First-principles data

r²SCAN gives BaAg2In10 (space group Fmmm) a maximum ρλ over the transport axes of 20.4 ×10⁻¹⁶ Ω m². r²SCAN gives CaCu2Sb2 (space group I4/mmm) a maximum ρλ over the transport axes of 19.7 ×10⁻¹⁶ Ω m². r2SCAN+rVV10 predicts that LaZrSb (space group P4/nmm) has a maximum ρλ over the transport axes of 74.6 ×10⁻¹⁶ Ω m² and a spin polarization of the current of 23 %. r²SCAN predicts that Sc2PdSe (space group Cmcm) has a maximum ρλ over the transport axes of 39.3 ×10⁻¹⁶ Ω m².